Computed values

crystal  theory  equivalent oxide thickness t_eq [nm]
lone Zr in HfO2, 2 nm on 1.4 nm of SiO2  DFT (PBEsol)  1.85